DFT results

Calculations on aqueous-phase [Sn(C6H4O2)(H2O)2] (distorted seesaw, singlet, ligand bound by 2 phenolic O; ligand, in any protonation state: catecholate) with ωB97M-V/SMD//B3LYP-D4 with no outer waters yield a Wiberg bond order from Sn to the ligand's phenolic O of 0.55 and a WBI(Sn–OH₂) of 0.19.